{"compound": "monoclinic F8 Si1 Zn2", "space_group": "#12", "system": "Cl replacing F (2-fold site), 1 out of 24", "method": "TM", "remark": "doubtful: it includes the strain energy of another functional's geometry", "substitution energy [eV]": 4.01}
{"compound": "cubic Mo3 Ni1", "space_group": "#223", "system": "Pd replacing Ni, 1 out of 8", "method": "HSE06", "substitution energy [eV]": -0.04}
{"compound": "cubic Au1 Ca4 Mg1", "space_group": "#216", "system": "Li replacing Mg, 1 out of 4", "method": "BEEF-vdW", "remark": "doubtful: it includes the strain energy of another functional's geometry", "substitution energy [eV]": 0.22}
{"compound": "tetragonal Ba1 Ca3 Sr2", "space_group": "#123", "system": "Mg replacing Sr, 1 out of 8", "method": "HSE06", "remark": "doubtful: it includes the strain energy of another functional's geometry", "substitution energy [eV]": 0.07}